Crystal & Space group & Case & Functional & Remark & Result \\
\hline
3C-SiC & F-43m & Zn on Si's site, charge -2, no free-carrier scattering, 1e20 defects/cm³ & PBEsol (partly with r2SCAN force constants) + T-matrix and Boltzmann transport & the same calculation in r2SCAN missed its lab check on dopants that give free carriers; the defect's scattering is probably a little low; may not be converged in the phonon mesh & lattice thermal conductivity at 300 K with defect scattering from force-constant changes only 321 W/(m·K) \\
ZnInGaO4 & R3m & H at the O position, orientationally averaged, ordered configuration, Ga1Zn3-coordinated O site, defect charge +1, 1×10²⁰ defects per cm³, scattering by free carriers not included & PBEsol (partly with r2SCAN force constants) + T-matrix and Boltzmann transport & the same calculation in r2SCAN missed its lab check on dopants that give free carriers; the defect's scattering is probably a little low; the real, disordered material conducts heat much less well & lattice thermal conductivity at 300 K with defect scattering from force-constant changes only 19.3 W/(m·K) \\
rutile SnO2 & P42/mnm & Pt on Sn's site, neutral, 1e20 defects/cm³, averaged over directions & HSE06 (partly with r2SCAN force constants) + T-matrix and Boltzmann transport & the same calculation in r2SCAN missed its lab check & phonon thermal conductivity at 300 K with the defect's mass mismatch but unchanged force constants 41.3 W/(m·K); lattice thermal conductivity at 300 K with defect scattering from force-constant changes only 43.5 W/(m·K) \\
diamond cubic Si & Fd-3m & Te on Si's site, charge +2, no free-carrier scattering, 1e20 defects/cm³ & r2SCAN + T-matrix and Boltzmann transport & this method missed its lab check on dopants that give free carriers & LTC at 300 K with a 20 nm boundary MFP 13.5 W/(m·K); LTC at 300 K with a 100 nm boundary MFP 25.1 W/(m·K); LTC at 300 K with a 1000 nm boundary MFP 37.1 W/(m·K) \\
bixbyite In2O3 & Ia-3 & Nb at the In position, In site with C2 symmetry, charge state +2, free-carrier scattering neglected, defect concentration 1 × 10²⁰ cm⁻³ & PBEsol (partly with r2SCAN force constants) + T-matrix and Boltzmann transport & the same calculation in r2SCAN missed its lab check on dopants that give free carriers; the defect's scattering is probably a little low & LTC at 300 K with a 20 nm boundary MFP 3.33 W/(m·K); LTC at 300 K with a 100 nm boundary MFP 5.50 W/(m·K); LTC at 300 K with a 1000 nm boundary MFP 9.28 W/(m·K) \\
cubic diamond (C) & - & Hf substitutional, charge state q = 0 & r2SCAN + T-matrix and Boltzmann transport & this method missed its lab check; rough, as it's largely extrapolated to long waves & κ_L at 300 K with 1 × 10²¹ defects/cm³ 64.4 W/(m·K) \\
β-Si3N4 & - & Sn at the Si position, neutral defects, 1 × 10²⁰ cm⁻³, directionally averaged & r2SCAN + T-matrix and Boltzmann transport & this method missed its lab check; may not be converged in the phonon mesh; this method makes the pure crystal's conductivity far too high & phonon thermal conductivity at 300 K with the defect's mass mismatch but unchanged force constants 85.9 W/(m·K); lattice thermal conductivity at 300 K with defect scattering from force-constant changes only 121 W/(m·K) \\
rutile GeO2 & - & Y at the Ge position, charge state -1, free-carrier scattering neglected, defect concentration 1 × 10²⁰ cm⁻³, directionally averaged & HSE06 (partly with r2SCAN force constants) + T-matrix and Boltzmann transport & the same calculation in r2SCAN missed its lab check on dopants that give free carriers; the defect's scattering is probably a little low & lattice thermal conductivity at 300 K with defect scattering from force-constant changes only 40.1 W/(m·K) \\
wurtzite AlN & P63mc & C at the N position, charge state -1, free-carrier scattering neglected, defect concentration 1 × 10²⁰ cm⁻³ & HSE06 (partly with r2SCAN force constants) + T-matrix and Boltzmann transport & the same calculation in r2SCAN missed its lab check on dopants that give free carriers; the defect's scattering is probably a little low; the change in the bonds probably reaches beyond the atoms calculated & 300 K lattice thermal conductivity k_⊥c 309 W/(m·K); phonon thermal conductivity parallel to the c-axis at T = 300 K 279 W/(m·K) \\
alpha-GaN & - & P at the Ga position, defects of charge +2, no scattering by free electrons or holes, mean over crystal directions & PBEsol (partly with r2SCAN force constants) + T-matrix and Boltzmann transport & the same calculation in r2SCAN missed its lab check on dopants that give free carriers; the defect's scattering is probably a little low & lattice heat conductivity for 1 × 10¹⁷ defects per cubic centimetre at 300 K 224 W/(m·K); lattice thermal conductivity at 300 K for a defect concentration of 1 × 10¹⁸ cm⁻³ 221 W/(m·K); κ_L at 300 K with 1 × 10¹⁹ defects/cm³ 201 W/(m·K); lattice thermal conductivity at 300 K for a defect concentration of 1 × 10²⁰ cm⁻³ 140 W/(m·K); κ_L at 300 K with 1 × 10²¹ defects/cm³ 69.2 W/(m·K) \\
monoclinic HfO2 & P21/c & Ca at the Hf position, charge state -2, free-carrier scattering neglected, defect concentration 1 × 10²⁰ cm⁻³, directionally averaged & HSE06 (partly with r2SCAN force constants) + T-matrix and Boltzmann transport & the same calculation in r2SCAN missed its lab check on dopants that give free carriers; the defect's scattering is probably a little low; the host's anharmonic force constants fit less well than usual & lattice thermal conductivity at 300 K with defect scattering from force-constant changes only 11.7 W/(m·K) \\
beta-Ga2O3 & - & P at the O position, three-coordinate oxygen site (two Ga_tet neighbors), defect charge -1, P relaxed off-center, electron–phonon scattering not included, isotropic average & HSE06 (partly with r2SCAN force constants) + T-matrix and Boltzmann transport & the same calculation in r2SCAN missed its lab check on dopants that give free carriers; the defect's scattering is probably a little low & lattice heat conductivity for 1 × 10¹⁷ defects per cubic centimetre at 300 K 16.2 W/(m·K); lattice thermal conductivity at 300 K for a defect concentration of 1 × 10¹⁸ cm⁻³ 16.2 W/(m·K); κ_L at 300 K with 1 × 10¹⁹ defects/cm³ 15.7 W/(m·K); lattice thermal conductivity at 300 K for a defect concentration of 1 × 10²⁰ cm⁻³ 12.8 W/(m·K); κ_L at 300 K with 1 × 10²¹ defects/cm³ 6.85 W/(m·K) \\
wurtzite BeO & P63mc & interstitial H atom, charge state +1, free-carrier scattering neglected, defect concentration 1 × 10²⁰ cm⁻³ & PBEsol (partly with r2SCAN force constants) + T-matrix and Boltzmann transport & the same calculation in r2SCAN missed its lab check on dopants that give free carriers; the defect's scattering is probably a little low; rough, as an atom is too loosely held to be harmonic & 300 K lattice thermal conductivity k_⊥c 178 W/(m·K); phonon thermal conductivity parallel to the c-axis at T = 300 K 167 W/(m·K) \\
zinc-blende GeSi & F-43m & N on Ge's site, ordered model, neutral, 1 unpaired electron, N relaxed off the site, 1e20 defects/cm³ & r2SCAN + T-matrix and Boltzmann transport & this method missed its lab check; leaves out scattering by the defect's spin or reorientation; the real, disordered material conducts heat much less well & LTC at 300 K with a 20 nm boundary MFP 7.16 W/(m·K); LTC at 300 K with a 100 nm boundary MFP 13.9 W/(m·K); LTC at 300 K with a 1000 nm boundary MFP 25.7 W/(m·K) \\
zinc-blende AlAs & F-43m & interstitial H, charge -1, no free-carrier scattering, 1e20 defects/cm³ & HSE06 (partly with r2SCAN force constants) + T-matrix and Boltzmann transport & the same calculation in r2SCAN missed its lab check on dopants that give free carriers; the defect's scattering is probably a little low & lattice thermal conductivity at 300 K with defect scattering from force-constant changes only (defect mass neglected) 41.0 W/(m·K) \\
alpha-Al2O3 & R-3c & As on O's site, charge +5, As relaxed off the site, like an interstitial beside a vacancy, no free-carrier scattering, 1e20 defects/cm³, averaged over directions & HSE06 (partly with r2SCAN force constants) + T-matrix and Boltzmann transport & the same calculation in r2SCAN missed its lab check on dopants that give free carriers; the defect's scattering is probably a little low; rough, as an atom is too loosely held to be harmonic & lattice thermal conductivity at 300 K with defect scattering from force-constant changes only 21.9 W/(m·K) \\